Simulation summary

With r²SCAN, we obtain for Sn1 Ta3 (P4/mmm) an E_f of 0.0 eV/atom.
With r²SCAN, we obtain for SrYGa (Pnma) an E_f of -0.4 eV/atom.
Calculations on CaCuN (C2/c) with r²SCAN yield an E_f of -0.6 eV/atom.
Calculations on Ga1 Hf1 Ir4 Zn2 (P4/mmm) with r²SCAN yield an E_f of -0.6 eV/atom.
Calculations on Ag2 Sn1 Sr2 (P4/mbm) with r²SCAN yield an E_f of -0.4 eV/atom.
With r²SCAN, we obtain for Al3 Au6 La1 (P1) an E_f of -0.5 eV/atom.
Calculations on In1 Ir5 Sc2 Si2 (P4/mbm) with r²SCAN yield an E_f of -0.9 eV/atom.
Calculations on La6 Pt3 Te1 (P21/m) with r²SCAN yield an E_f of -1.1 eV/atom.
Calculations on Y3Mg3Ag2Ga (P-62m) with r²SCAN yield an E_f of -0.3 eV/atom.
Calculations on Ca1 F5 Mn1 (P21/c) with r²SCAN+U yield an E_f of -3.4 eV/atom.
Calculations on Sn1 Te3 Tl2 (Pnma) with r²SCAN+rVV10 yield an E_f of -0.3 eV/atom.
With r²SCAN+rVV10, we obtain for Cl6 Cs1 K1 Pb1 (P312) an E_f of -1.5 eV/atom.
With r²SCAN, we obtain for Ca2ZnIn (P4/mmm) an E_f of -0.4 eV/atom.
With r²SCAN+rVV10, we obtain for Fe3 Ir1 Si4 Sr4 (Pm) an E_f of -0.4 eV/atom.
With r²SCAN+rVV10, we obtain for Cs3 Pb1 Se8 U3 (R-3m) an E_f of -1.5 eV/atom.
With r²SCAN+U, we obtain for Fe1 Ga1 O6 Te1 (P-31c) an E_f of -1.6 eV/atom.